Relaxed structures from a DFT study of vanadium (V, which isn't a vacancy) on Ga's site in Ga2O3 (C2/m)

They can include metastable forms and reference structures, such as a clean host or a free molecule. Learned potentials proposed many of the starting structures, and made any amorphous part.

A periodic cell (Ga67O102V, net moment 2 μB), relaxed in HSE06:
170
Lattice="-3.3507 -4.5598 -11.2842 -1.3888 -12.1593 5.641 -10.8679 6.0797 -5.6454" pbc="T T T"
Ga -13.52 1.519 -15.266
O -13.066 -4.559 -13.493
O -13.066 -1.52 -13.492
O -13.063 1.52 -13.491
Ga -10.177 -3.042 -12.949
Ga -10.177 -0.003 -12.949
O -9.188 -4.561 -12.661
O -9.19 -1.523 -12.659
Ga -13.405 -6.08 -12.336
Ga -13.406 -3.04 -12.335
Ga -13.405 0 -12.334
O -11.517 -6.08 -11.653
O -11.519 -3.04 -11.652
O -11.518 -0.001 -11.65
O -5.388 -4.56 -11.648
O -13.568 -7.6 -10.926
O -7.439 -6.08 -10.927
O -13.569 -4.56 -10.926
O -7.44 -3.042 -10.923
O -13.57 -1.52 -10.926
Ga -11.682 -10.642 -10.243
Ga -11.68 -7.6 -10.246
Ga -5.553 -6.08 -10.237
Ga -11.682 -4.558 -10.245
Ga -5.551 -3.04 -10.24
Ga -11.682 -1.519 -10.242
Ga -11.682 1.519 -10.239
O -9.769 -7.6 -9.914
O -3.64 -6.08 -9.912
O -9.773 -4.557 -9.923
O -9.771 -1.52 -9.916
O -9.772 1.517 -9.914
Ga -8.783 -9.125 -9.632
Ga -8.783 -6.076 -9.632
Ga -8.783 -3.039 -9.626
Ga -8.781 -0.002 -9.626
O -12.024 -12.161 -9.083
O -12.023 -9.12 -9.087
O -5.893 -7.599 -9.077
O -12.024 -6.079 -9.088
O -5.889 -4.559 -9.081
O -12.024 -3.039 -9.084
O -5.891 -1.521 -9.081
O -12.024 0 -9.083
O -12.018 3.041 -9.082
O -8.327 -12.167 -7.85
O -8.322 -9.14 -7.863
O -8.322 -6.061 -7.864
O -8.326 -3.033 -7.851
O -8.326 0.001 -7.85
Ga -5.436 -13.68 -7.306
Ga -5.436 -10.641 -7.306
Ga -11.579 -9.128 -7.312
Ga -5.434 -7.599 -7.301
Ga -11.579 -6.072 -7.312
Ga -5.437 -4.558 -7.306
Ga -11.567 -3.037 -7.309
Ga -5.437 -1.52 -7.306
Ga -11.567 0.001 -7.308
Ga -11.565 3.04 -7.306
O -4.448 -12.16 -7.016
O -10.581 -10.641 -7.021
O -4.45 -9.12 -7.013
O -10.596 -7.6 -7.02
O -4.449 -6.078 -7.013
O -10.581 -4.559 -7.022
O -4.448 -3.039 -7.016
O -10.579 -1.518 -7.019
O -10.578 1.52 -7.017
O -10.577 4.56 -7.018
Ga -8.666 -13.683 -6.689
Ga -8.665 -10.647 -6.694
V -8.682 -7.6 -6.668
Ga -8.665 -4.553 -6.695
Ga -2.539 -3.039 -6.687
Ga -8.667 -1.517 -6.691
Ga -8.666 1.519 -6.69
O -6.776 -13.682 -6.007
O -6.774 -10.644 -6.006
O -12.908 -9.121 -6.006
O -6.767 -7.6 -5.989
O -12.908 -6.079 -6.006
O -6.774 -4.556 -6.007
O -6.777 -1.518 -6.008
O -6.778 1.519 -6.006
O -8.829 -12.166 -5.283
O -8.828 -9.151 -5.277
O -8.829 -6.048 -5.277
O -2.701 -4.559 -5.279
O -8.829 -3.034 -5.284
O -2.7 -1.52 -5.278
O -8.83 0.001 -5.283
O -8.83 3.039 -5.282
Ga -6.94 -12.162 -4.599
Ga -6.937 -9.127 -4.592
Ga -13.067 -7.599 -4.598
Ga -6.938 -6.073 -4.593
Ga -6.941 -3.038 -4.6
Ga -6.941 0 -4.599
Ga -6.942 3.038 -4.598
O -5.027 -15.199 -4.271
O -5.027 -12.161 -4.27
O -5.027 -9.122 -4.266
O -11.149 -7.6 -4.28
O -5.028 -6.079 -4.267
O -11.16 -4.557 -4.273
O -5.029 -3.039 -4.271
O -11.158 -1.519 -4.275
O -5.03 0 -4.271
O -11.159 1.521 -4.273
Ga -4.039 -13.68 -3.98
Ga -4.039 -10.642 -3.979
Ga -10.17 -9.126 -3.98
Ga -4.041 -7.6 -3.98
Ga -10.17 -6.073 -3.98
Ga -4.041 -4.558 -3.98
Ga -10.169 -3.038 -3.985
Ga -4.041 -1.519 -3.981
Ga -10.171 0.001 -3.984
Ga -10.17 3.04 -3.983
O -7.278 -10.644 -3.436
O -7.287 -7.6 -3.44
O -7.279 -4.555 -3.438
O -7.282 -1.519 -3.441
O -7.283 1.519 -3.44
O -3.582 -13.68 -2.204
O -3.583 -10.641 -2.204
O -9.714 -9.121 -2.206
O -3.584 -7.6 -2.205
O -9.714 -6.079 -2.206
O -3.583 -4.559 -2.206
O -9.714 -3.04 -2.21
O -3.583 -1.52 -2.207
O -3.584 1.518 -2.206
Ga -6.824 -10.64 -1.661
Ga -6.827 -7.599 -1.665
Ga -6.824 -4.559 -1.664
Ga -6.825 -1.52 -1.667
O -5.837 -12.16 -1.372
O -5.838 -9.119 -1.375
O -5.837 -6.08 -1.377
O -11.965 -4.56 -1.377
O -5.836 -3.039 -1.373
Ga -3.927 -12.16 -1.045
Ga -3.926 -9.119 -1.047
Ga -10.055 -7.6 -1.049
Ga -3.925 -6.079 -1.048
Ga -10.054 -4.559 -1.05
Ga -3.924 -3.04 -1.049
Ga -3.925 -0.001 -1.048
O -2.039 -9.119 -0.364
O -8.168 -7.601 -0.367
O -2.039 -6.079 -0.364
O -8.166 -4.559 -0.367
O -2.037 -3.039 -0.361
O -4.09 -10.639 0.363
O -4.09 -7.599 0.362
O -10.218 -6.081 0.359
O -4.089 -4.56 0.358
Ga -2.203 -10.638 1.047
Ga -2.202 -7.599 1.045
Ga -2.203 -4.559 1.047
O -6.42 -9.121 1.369
O -6.422 -6.084 1.362
Ga -5.432 -10.64 1.661
Ga -5.432 -7.601 1.659
O -2.538 -12.16 2.204
O -2.543 -9.119 2.204
O -2.54 -6.08 2.203
Ga -2.085 -12.159 3.98

A periodic cell (Ga67O102V, charge +1, net moment 1 μB), relaxed in HSE06:
170
Lattice="-3.3507 -4.5598 -11.2842 -1.3888 -12.1593 5.641 -10.8679 6.0797 -5.6454" pbc="T T T"
Ga -13.522 1.519 -15.268
O -13.068 -4.557 -13.488
O -13.065 -1.519 -13.492
O -13.062 1.522 -13.493
Ga -10.173 -0.004 -12.95
Ga -10.172 -3.04 -12.947
O -9.187 -4.561 -12.651
O -9.182 -1.52 -12.658
Ga -13.409 -6.076 -12.33
Ga -13.399 -3.038 -12.332
Ga -13.397 0.001 -12.335
O -11.511 0.003 -11.651
O -11.515 -6.078 -11.641
O -5.389 -4.564 -11.649
O -11.512 -3.042 -11.646
O -13.572 -7.598 -10.919
O -7.435 -6.085 -10.934
O -13.567 -4.562 -10.919
O -7.439 -3.043 -10.926
O -13.564 -1.52 -10.925
Ga -11.687 -7.598 -10.252
Ga -5.547 -6.082 -10.251
Ga -11.677 -10.638 -10.243
Ga -11.678 -4.559 -10.239
Ga -5.558 -3.049 -10.237
Ga -11.676 -1.523 -10.239
Ga -11.68 1.515 -10.236
O -9.773 -7.6 -9.909
O -3.641 -6.082 -9.91
O -9.762 -4.563 -9.896
O -9.764 -1.523 -9.912
O -9.762 1.521 -9.924
Ga -8.78 -9.115 -9.665
Ga -8.78 -6.084 -9.664
Ga -8.774 -3.039 -9.623
Ga -8.783 -0.001 -9.618
O -12.013 -12.154 -9.085
O -12 -9.108 -9.073
O -5.91 -7.602 -9.09
O -12.001 -6.091 -9.071
O -5.912 -4.574 -9.078
O -12.016 -3.044 -9.08
O -5.902 -1.53 -9.078
O -12.014 -0.003 -9.082
O -12.013 3.038 -9.084
O -8.322 -12.153 -7.849
O -8.375 -9.061 -7.843
O -8.375 -6.138 -7.841
O -8.323 -3.046 -7.844
O -8.32 0.002 -7.847
Ga -5.439 -13.678 -7.305
Ga -5.435 -10.639 -7.31
Ga -11.578 -9.137 -7.303
Ga -5.417 -7.6 -7.331
Ga -11.578 -6.063 -7.302
Ga -5.436 -4.562 -7.308
Ga -11.564 -3.035 -7.306
Ga -5.442 -1.524 -7.303
Ga -11.559 0.001 -7.306
Ga -11.557 3.041 -7.309
O -4.453 -12.156 -7.012
O -10.568 -10.636 -7.023
O -4.452 -9.117 -7.008
O -10.522 -7.6 -6.98
O -4.451 -6.082 -7.01
O -10.57 -4.563 -7.019
O -4.454 -3.044 -7.013
O -10.572 -1.52 -7.014
O -10.571 1.521 -7.019
O -10.571 4.563 -7.022
Ga -8.662 -13.688 -6.696
Ga -8.672 -10.67 -6.668
V -8.678 -7.6 -6.713
Ga -8.675 -4.53 -6.664
Ga -2.541 -3.039 -6.691
Ga -8.664 -1.511 -6.689
Ga -8.662 1.523 -6.689
O -6.841 -7.599 -6.076
O -6.781 -13.676 -6.006
O -6.79 -10.616 -6.017
O -12.898 -9.11 -6.011
O -12.9 -6.091 -6.011
O -6.791 -4.584 -6.015
O -6.782 -1.526 -6.003
O -6.778 1.521 -6.005
O -8.829 -12.157 -5.279
O -8.84 -9.108 -5.307
O -8.841 -6.09 -5.305
O -2.696 -4.559 -5.283
O -8.832 -3.042 -5.274
O -2.701 -1.523 -5.282
O -8.828 0.001 -5.279
O -8.824 3.045 -5.284
Ga -6.945 -12.176 -4.591
Ga -6.942 -9.145 -4.585
Ga -13.077 -7.599 -4.592
Ga -6.942 -6.058 -4.585
Ga -6.944 -3.026 -4.59
Ga -6.944 0.006 -4.592
Ga -6.936 3.042 -4.598
O -5.038 -15.204 -4.27
O -5.039 -12.159 -4.274
O -5.037 -9.119 -4.287
O -11.155 -7.598 -4.289
O -5.037 -6.086 -4.289
O -11.155 -4.557 -4.28
O -5.036 -3.045 -4.275
O -11.162 -1.514 -4.269
O -5.032 -0.001 -4.274
O -11.158 1.523 -4.27
Ga -4.052 -13.681 -3.982
Ga -4.047 -10.641 -3.984
Ga -10.177 -9.117 -3.977
Ga -4.041 -7.603 -3.988
Ga -10.179 -6.077 -3.976
Ga -4.044 -4.564 -3.992
Ga -10.177 -3.033 -3.973
Ga -4.048 -1.523 -3.989
Ga -10.169 0.003 -3.98
Ga -10.163 3.04 -3.985
O -7.278 -7.6 -3.469
O -7.295 -10.648 -3.441
O -7.293 -4.554 -3.44
O -7.286 -1.514 -3.434
O -7.28 1.526 -3.437
O -3.588 -13.681 -2.208
O -3.585 -10.644 -2.211
O -9.703 -9.116 -2.212
O -3.587 -7.605 -2.214
O -9.706 -6.077 -2.209
O -3.588 -4.567 -2.218
O -9.714 -3.037 -2.201
O -3.584 -1.522 -2.215
O -3.581 1.518 -2.212
Ga -6.83 -10.643 -1.662
Ga -6.828 -7.601 -1.678
Ga -6.828 -4.558 -1.663
Ga -6.826 -1.518 -1.662
O -5.843 -12.163 -1.379
O -5.84 -9.121 -1.392
O -5.842 -6.081 -1.386
O -11.966 -4.557 -1.377
O -5.839 -3.04 -1.372
Ga -3.932 -12.162 -1.051
Ga -3.926 -9.123 -1.053
Ga -3.925 -6.086 -1.06
Ga -3.92 -3.043 -1.068
Ga -3.923 -0.001 -1.059
Ga -10.05 -7.597 -1.047
Ga -10.058 -4.558 -1.047
O -2.037 -9.124 -0.365
O -8.161 -7.594 -0.371
O -2.037 -6.08 -0.366
O -8.165 -4.558 -0.36
O -2.036 -3.042 -0.371
O -4.086 -4.56 0.348
O -4.087 -10.645 0.355
O -4.089 -7.6 0.354
O -10.214 -6.073 0.363
Ga -2.205 -10.633 1.049
Ga -2.205 -7.596 1.045
Ga -2.195 -4.561 1.032
O -6.413 -9.119 1.365
O -6.41 -6.076 1.38
Ga -5.43 -10.642 1.654
Ga -5.424 -7.603 1.656
O -2.537 -12.157 2.202
O -2.545 -9.115 2.203
O -2.56 -6.07 2.204
Ga -2.084 -12.158 3.979

A periodic cell (Ga67O102V, charge +2), relaxed in HSE06:
170
Lattice="-3.3507 -4.5598 -11.2842 -1.3888 -12.1593 5.641 -10.8679 6.0797 -5.6454" pbc="T T T"
Ga -13.513 1.525 -15.275
O -13.053 -4.567 -13.475
O -13.047 -1.513 -13.499
O -13.036 1.538 -13.5
Ga -10.158 -3.038 -12.971
Ga -10.167 -0.004 -12.955
O -9.182 -1.52 -12.661
O -9.192 -4.563 -12.644
Ga -13.397 -3.025 -12.353
Ga -13.422 -6.079 -12.325
Ga -13.377 0.009 -12.344
O -5.387 -4.557 -11.654
O -11.505 -3.036 -11.668
O -11.503 -6.086 -11.598
O -11.505 0.005 -11.648
O -13.553 -7.585 -10.905
O -7.438 -6.078 -10.922
O -13.544 -4.585 -10.896
O -7.448 -3.05 -10.923
O -13.548 -1.527 -10.928
Ga -11.679 -10.67 -10.258
Ga -11.66 -7.672 -10.341
Ga -11.658 -4.498 -10.333
Ga -5.544 -6.075 -10.235
Ga -5.56 -3.041 -10.238
Ga -11.675 -1.505 -10.245
Ga -11.676 1.499 -10.227
O -9.798 -7.59 -9.886
O -3.633 -6.074 -9.916
O -9.796 -4.576 -9.884
O -9.772 -1.527 -9.912
O -9.768 1.519 -9.917
Ga -8.79 -9.118 -9.633
Ga -8.771 -6.083 -9.639
Ga -8.788 -3.048 -9.63
Ga -8.783 -0.005 -9.621
O -12.018 -12.166 -9.087
O -12.019 -9.115 -9.108
O -5.894 -7.586 -9.065
O -5.894 -4.559 -9.075
O -12.018 -3.055 -9.097
O -5.916 -1.526 -9.08
O -12.022 -0.01 -9.071
O -12.029 3.01 -9.055
O -12.04 -6.083 -8.94
O -8.338 -12.145 -7.849
O -8.378 -9.088 -7.845
O -8.363 -6.08 -7.845
O -8.38 -3.072 -7.839
O -8.338 -0.019 -7.843
Ga -5.442 -13.664 -7.275
Ga -5.44 -10.628 -7.294
Ga -11.631 -9.158 -7.335
Ga -5.387 -7.591 -7.307
V -11.558 -6.082 -7.325
Ga -5.393 -4.557 -7.313
Ga -11.637 -3.007 -7.323
Ga -5.464 -1.528 -7.309
Ga -11.568 -0.002 -7.294
Ga -11.561 3.029 -7.277
O -10.666 -7.517 -7.065
O -10.666 -4.647 -7.06
O -4.454 -12.147 -6.995
O -10.592 -10.62 -7.021
O -4.431 -9.122 -7.003
O -4.41 -6.071 -7.014
O -4.438 -3.024 -7.011
O -10.599 -1.544 -7.008
O -10.576 1.51 -7.005
O -10.579 4.56 -7.043
Ga -8.665 -13.674 -6.697
Ga -8.673 -10.632 -6.69
Ga -8.563 -7.593 -6.671
Ga -8.565 -4.568 -6.666
Ga -2.537 -3.035 -6.691
Ga -8.682 -1.53 -6.681
Ga -8.669 1.512 -6.693
O -12.828 -6.08 -6.185
O -6.791 -13.674 -5.997
O -6.789 -10.617 -6.007
O -12.904 -9.097 -6
O -6.733 -7.585 -6.005
O -6.734 -4.57 -6.006
O -6.794 -1.545 -6.002
O -6.792 1.514 -6.009
O -8.838 -12.146 -5.285
O -8.836 -9.077 -5.302
O -8.827 -6.079 -5.303
O -2.681 -4.545 -5.281
O -8.837 -3.081 -5.29
O -2.662 -1.478 -5.276
O -8.836 -0.02 -5.277
O -8.83 3.042 -5.293
Ga -6.958 -12.159 -4.592
Ga -6.927 -9.123 -4.591
Ga -6.9 -6.083 -4.58
Ga -6.921 -3.035 -4.59
Ga -6.95 -0.008 -4.599
Ga -6.942 3.031 -4.606
Ga -13.079 -7.661 -4.534
O -5.032 -15.2 -4.281
O -5.043 -12.158 -4.267
O -5.019 -9.116 -4.269
O -11.161 -7.6 -4.334
O -4.999 -6.081 -4.264
O -11.162 -4.555 -4.322
O -5.009 -3.036 -4.271
O -11.162 -1.519 -4.26
O -5.033 -0.005 -4.279
O -11.157 1.522 -4.256
Ga -4.057 -13.68 -3.982
Ga -4.05 -10.641 -3.98
Ga -10.169 -9.12 -3.99
Ga -4.017 -7.604 -3.977
Ga -10.177 -6.08 -3.996
Ga -4.018 -4.557 -3.976
Ga -10.17 -3.036 -3.978
Ga -4.034 -1.513 -3.981
Ga -10.17 0.002 -3.97
Ga -10.163 3.043 -3.989
O -7.268 -4.562 -3.45
O -7.301 -10.633 -3.446
O -7.275 -7.598 -3.445
O -7.287 -1.529 -3.431
O -7.285 1.514 -3.449
O -3.595 -13.668 -2.205
O -3.599 -10.646 -2.2
O -9.719 -9.124 -2.219
O -3.557 -7.612 -2.2
O -9.725 -6.086 -2.228
O -3.578 -4.559 -2.198
O -9.719 -3.04 -2.199
O -3.572 -1.516 -2.207
O -3.579 1.52 -2.213
Ga -6.854 -10.632 -1.671
Ga -6.821 -7.603 -1.667
Ga -6.798 -4.569 -1.682
Ga -6.819 -1.523 -1.661
O -5.879 -12.16 -1.376
O -5.841 -9.128 -1.374
O -5.825 -6.089 -1.379
O -11.971 -4.553 -1.397
O -5.838 -3.041 -1.356
Ga -4.003 -12.158 -1.069
Ga -10.056 -7.609 -1.059
Ga -10.065 -4.577 -1.07
Ga -3.921 0.003 -1.05
Ga -3.939 -9.118 -1.045
Ga -3.917 -6.082 -1.047
Ga -3.917 -3.039 -1.048
O -8.168 -7.601 -0.375
O -8.161 -4.572 -0.396
O -2.044 -9.14 -0.346
O -2.039 -6.08 -0.349
O -2.037 -3.038 -0.347
O -10.214 -6.072 0.343
O -4.058 -10.678 0.366
O -4.086 -7.609 0.364
O -4.093 -4.552 0.369
Ga -2.216 -10.568 1.114
Ga -2.207 -7.564 1.064
Ga -2.204 -4.545 1.061
O -6.414 -9.125 1.358
O -6.423 -6.078 1.364
Ga -5.435 -10.645 1.655
Ga -5.434 -7.6 1.658
O -2.489 -12.155 2.162
O -2.557 -9.081 2.233
O -2.555 -6.059 2.22
Ga -2.088 -12.158 3.974

A periodic cell (Ga67O102V, charge +1, net moment 1 μB), relaxed in HSE06:
170
Lattice="-3.3507 -4.5598 -11.2842 -1.3888 -12.1593 5.641 -10.8679 6.0797 -5.6454" pbc="T T T"
Ga -13.514 1.524 -15.27
O -13.061 -4.56 -13.485
O -13.057 -1.514 -13.496
O -13.048 1.53 -13.495
Ga -10.165 -3.039 -12.964
Ga -10.174 -0.003 -12.952
O -9.187 -4.562 -12.66
O -9.185 -1.52 -12.662
Ga -13.411 -6.077 -12.332
Ga -13.404 -3.03 -12.344
Ga -13.394 0.006 -12.339
O -11.51 -3.039 -11.664
O -11.505 -6.082 -11.64
O -5.386 -4.556 -11.646
O -11.512 0.002 -11.649
O -13.554 -7.589 -10.913
O -7.437 -6.078 -10.924
O -13.552 -4.572 -10.911
O -7.441 -3.041 -10.925
O -13.559 -1.524 -10.927
Ga -11.658 -7.638 -10.307
Ga -11.658 -4.525 -10.305
Ga -11.677 -10.655 -10.249
Ga -5.549 -6.076 -10.234
Ga -5.552 -3.038 -10.237
Ga -11.678 -1.511 -10.243
Ga -11.678 1.512 -10.235
O -9.773 -7.599 -9.914
O -3.636 -6.074 -9.913
O -9.773 -4.563 -9.913
O -9.77 -1.521 -9.917
O -9.769 1.519 -9.915
Ga -8.782 -9.122 -9.632
Ga -8.777 -6.081 -9.634
Ga -8.782 -3.04 -9.632
Ga -8.781 -0.002 -9.625
O -12.019 -12.163 -9.086
O -12.014 -9.115 -9.099
O -5.894 -7.592 -9.074
O -11.977 -6.082 -9.056
O -5.892 -4.555 -9.077
O -12.014 -3.049 -9.094
O -5.904 -1.52 -9.081
O -12.022 -0.004 -9.078
O -12.024 3.027 -9.068
O -8.348 -6.081 -7.85
O -8.33 -12.153 -7.85
O -8.363 -9.103 -7.847
O -8.364 -3.059 -7.846
O -8.331 -0.01 -7.848
Ga -5.436 -13.67 -7.29
Ga -5.437 -10.632 -7.301
Ga -11.593 -9.137 -7.322
Ga -5.42 -7.592 -7.305
V -11.631 -6.081 -7.334
Ga -5.418 -4.555 -7.307
Ga -11.596 -3.026 -7.317
Ga -5.448 -1.523 -7.309
Ga -11.567 -0.001 -7.302
Ga -11.562 3.035 -7.292
O -4.45 -12.151 -7.003
O -10.586 -10.631 -7.019
O -4.443 -9.117 -7.008
O -10.637 -7.544 -7.048
O -4.434 -6.073 -7.014
O -10.638 -4.618 -7.045
O -4.438 -3.029 -7.017
O -10.589 -1.532 -7.014
O -10.576 1.514 -7.012
O -10.575 4.559 -7.025
Ga -8.664 -13.676 -6.693
Ga -8.671 -10.636 -6.691
Ga -8.642 -7.592 -6.683
Ga -8.642 -4.569 -6.683
Ga -2.531 -3.037 -6.688
Ga -8.675 -1.526 -6.69
Ga -8.667 1.515 -6.693
O -6.781 -13.674 -6.001
O -6.783 -10.627 -6.008
O -12.903 -9.109 -6.003
O -6.767 -7.593 -6.009
O -12.87 -6.079 -6.033
O -6.766 -4.564 -6.012
O -6.786 -1.534 -6.01
O -6.783 1.515 -6.011
O -8.832 -12.152 -5.285
O -8.839 -9.097 -5.295
O -8.835 -6.08 -5.294
O -2.692 -4.553 -5.281
O -8.841 -3.062 -5.291
O -2.684 -1.501 -5.275
O -8.832 -0.01 -5.282
O -8.828 3.041 -5.287
Ga -6.946 -12.158 -4.597
Ga -6.936 -9.119 -4.601
Ga -13.074 -7.624 -4.558
Ga -6.926 -6.083 -4.597
Ga -6.935 -3.044 -4.604
Ga -6.946 -0.005 -4.603
Ga -6.941 3.035 -4.603
O -5.025 -15.194 -4.268
O -5.031 -12.158 -4.262
O -5.022 -9.122 -4.266
O -11.158 -7.602 -4.297
O -5.017 -6.082 -4.27
O -11.158 -4.555 -4.291
O -5.022 -3.042 -4.275
O -11.159 -1.517 -4.266
O -5.031 -0.005 -4.279
O -11.157 1.524 -4.266
Ga -4.039 -13.676 -3.975
Ga -4.038 -10.64 -3.975
Ga -10.169 -9.122 -3.983
Ga -4.031 -7.603 -3.98
Ga -10.175 -6.08 -3.987
Ga -4.032 -4.561 -3.98
Ga -10.17 -3.035 -3.978
Ga -4.042 -1.52 -3.979
Ga -10.169 0.003 -3.979
Ga -10.166 3.044 -3.986
O -7.292 -10.635 -3.446
O -7.278 -7.601 -3.444
O -7.278 -4.564 -3.449
O -7.286 -1.528 -3.444
O -7.282 1.516 -3.447
O -3.559 -13.664 -2.2
O -3.561 -10.652 -2.199
O -9.713 -9.123 -2.211
O -3.569 -7.607 -2.204
O -9.718 -6.083 -2.216
O -3.58 -4.561 -2.204
O -9.716 -3.039 -2.203
O -3.578 -1.519 -2.207
O -3.582 1.52 -2.209
Ga -6.839 -10.636 -1.671
Ga -6.819 -7.605 -1.668
Ga -6.809 -4.566 -1.68
Ga -6.817 -1.523 -1.674
O -5.853 -12.159 -1.38
O -5.832 -9.128 -1.379
O -5.829 -6.086 -1.379
O -11.966 -4.555 -1.379
O -5.834 -3.042 -1.374
Ga -10.052 -7.605 -1.054
Ga -10.057 -4.567 -1.059
Ga -3.965 -12.158 -1.038
Ga -3.924 -9.12 -1.045
Ga -3.919 -6.082 -1.049
Ga -3.92 -3.041 -1.048
Ga -3.922 0.001 -1.048
O -2.038 -9.129 -0.354
O -8.163 -7.602 -0.372
O -2.037 -6.081 -0.357
O -8.16 -4.565 -0.385
O -2.036 -3.038 -0.355
O -4.076 -10.657 0.366
O -4.086 -7.606 0.362
O -10.213 -6.075 0.353
O -4.088 -4.558 0.363
Ga -2.207 -10.609 1.088
Ga -2.203 -7.583 1.054
Ga -2.201 -4.552 1.052
O -6.416 -9.124 1.362
O -6.418 -6.082 1.364
Ga -5.435 -10.644 1.66
Ga -5.431 -7.602 1.658
O -2.521 -12.157 2.2
O -2.547 -9.102 2.219
O -2.548 -6.069 2.211
Ga -2.082 -12.159 3.987

A periodic cell (Ga67O102V, charge +2), relaxed in HSE06:
170
Lattice="-3.3507 -4.5598 -11.2842 -1.3888 -12.1593 5.641 -10.8679 6.0797 -5.6454" pbc="T T T"
Ga -13.522 1.517 -15.269
O -13.066 -4.557 -13.48
O -13.068 -1.519 -13.49
O -13.055 1.521 -13.497
Ga -10.167 -3.038 -12.935
Ga -10.162 -0.002 -12.949
O -9.185 -4.563 -12.629
O -9.176 -1.517 -12.646
Ga -13.42 -6.069 -12.321
Ga -13.394 -3.037 -12.329
Ga -13.386 0.003 -12.337
O -5.389 -4.57 -11.651
O -11.499 0.005 -11.651
O -11.516 -6.075 -11.627
O -11.51 -3.044 -11.635
O -7.427 -6.095 -10.957
O -13.583 -7.598 -10.912
O -13.572 -4.564 -10.912
O -7.44 -3.053 -10.918
O -13.562 -1.52 -10.924
Ga -5.536 -6.089 -10.263
Ga -11.686 -10.641 -10.245
Ga -11.721 -7.597 -10.249
Ga -11.692 -4.556 -10.23
Ga -5.563 -3.064 -10.231
Ga -11.675 -1.526 -10.233
Ga -11.675 1.515 -10.236
O -9.791 -7.6 -9.925
O -3.64 -6.086 -9.909
O -9.763 -4.558 -9.864
O -9.762 -1.532 -9.894
O -9.751 1.525 -9.936
Ga -8.811 -9.118 -9.778
Ga -8.812 -6.082 -9.774
Ga -8.758 -3.037 -9.597
Ga -8.803 -0.004 -9.589
O -12.006 -12.149 -9.081
O -11.987 -9.108 -9.068
O -5.916 -7.605 -9.1
O -11.991 -6.093 -9.06
O -5.932 -4.593 -9.079
O -12.014 -3.048 -9.071
O -5.91 -1.551 -9.061
O -11.999 -0.003 -9.081
O -12.006 3.037 -9.088
O -8.377 -8.941 -7.885
O -8.378 -6.259 -7.881
O -8.325 -12.148 -7.824
O -8.326 -3.051 -7.812
O -8.312 0.009 -7.832
Ga -5.38 -7.6 -7.355
Ga -5.448 -13.676 -7.3
Ga -5.446 -10.639 -7.316
Ga -11.568 -9.132 -7.297
Ga -11.569 -6.069 -7.292
Ga -5.443 -4.565 -7.313
Ga -11.557 -3.037 -7.3
Ga -5.443 -1.532 -7.287
Ga -11.552 0.001 -7.303
Ga -11.545 3.041 -7.314
O -4.465 -12.152 -7.008
O -10.539 -10.626 -7.032
O -4.452 -9.124 -7.005
O -10.48 -7.6 -6.993
O -4.448 -6.078 -7.007
O -10.544 -4.572 -7.023
O -4.457 -3.055 -7.007
O -10.567 -1.522 -7.002
O -10.562 1.521 -7.019
O -10.564 4.565 -7.024
V -8.616 -7.601 -6.855
Ga -8.66 -13.711 -6.691
Ga -2.537 -3.043 -6.696
Ga -8.661 -1.489 -6.673
Ga -8.656 1.536 -6.682
Ga -8.697 -10.741 -6.564
Ga -8.702 -4.458 -6.555
O -6.867 -7.597 -6.131
O -6.788 -13.677 -5.995
O -6.817 -10.595 -6.034
O -12.889 -9.109 -6.015
O -12.894 -6.093 -6.014
O -6.815 -4.602 -6.031
O -6.784 -1.531 -5.987
O -6.774 1.526 -5.996
O -8.833 -9.088 -5.328
O -8.836 -6.104 -5.326
O -2.689 -4.561 -5.288
O -2.697 -1.526 -5.29
O -8.825 0.007 -5.268
O -8.817 3.049 -5.285
O -8.833 -12.176 -5.24
O -8.838 -3.021 -5.231
Ga -6.946 -12.203 -4.557
Ga -6.953 -9.154 -4.575
Ga -13.077 -7.599 -4.593
Ga -6.952 -6.051 -4.581
Ga -6.937 -3.002 -4.564
Ga -6.943 0.019 -4.581
Ga -6.928 3.046 -4.594
O -5.047 -15.212 -4.267
O -5.048 -12.161 -4.276
O -5.05 -9.119 -4.301
O -11.153 -7.595 -4.303
O -5.048 -6.09 -4.303
O -11.15 -4.555 -4.29
O -5.036 -3.047 -4.278
O -11.173 -1.504 -4.258
O -5.032 0 -4.272
O -11.156 1.525 -4.266
Ga -4.067 -13.687 -3.979
Ga -4.059 -10.64 -3.984
Ga -10.173 -9.108 -3.986
Ga -4.048 -7.606 -3.997
Ga -10.178 -6.079 -3.985
Ga -4.045 -4.571 -4.011
Ga -4.045 -1.522 -4.003
Ga -10.167 0.007 -3.972
Ga -10.154 3.04 -3.987
Ga -10.202 -3.023 -3.943
O -7.276 -7.599 -3.48
O -7.299 -10.656 -3.439
O -7.298 -4.546 -3.444
O -7.286 -1.501 -3.421
O -7.274 1.534 -3.425
O -3.59 -13.684 -2.211
O -3.591 -10.646 -2.215
O -9.695 -9.111 -2.22
O -3.593 -7.612 -2.223
O -9.701 -6.072 -2.218
O -3.586 -4.577 -2.238
O -9.716 -3.031 -2.184
O -3.579 -1.523 -2.231
O -3.576 1.514 -2.215
Ga -6.83 -10.646 -1.657
Ga -6.827 -7.6 -1.68
Ga -6.835 -4.555 -1.668
Ga -6.831 -1.515 -1.653
O -5.845 -12.168 -1.379
O -5.842 -9.121 -1.398
O -5.844 -6.076 -1.383
O -11.97 -4.554 -1.378
O -5.838 -3.04 -1.369
Ga -3.931 -12.165 -1.056
Ga -3.927 -9.129 -1.055
Ga -10.045 -7.594 -1.054
Ga -3.919 -6.096 -1.08
Ga -3.904 -3.05 -1.107
Ga -3.914 -0.005 -1.075
Ga -10.064 -4.561 -1.046
O -2.034 -9.127 -0.366
O -8.158 -7.588 -0.371
O -2.038 -6.079 -0.37
O -8.165 -4.558 -0.355
O -2.032 -3.046 -0.382
O -4.078 -4.557 0.321
O -4.085 -10.647 0.351
O -4.089 -7.599 0.353
O -10.215 -6.069 0.361
Ga -2.206 -10.632 1.05
Ga -2.211 -7.593 1.044
Ga -2.184 -4.563 1.019
O -6.404 -9.114 1.373
O -6.408 -6.084 1.402
Ga -5.427 -10.643 1.649
Ga -5.407 -7.608 1.674
O -2.535 -12.156 2.199
O -2.548 -9.112 2.206
O -2.582 -6.059 2.201
Ga -2.081 -12.158 3.976
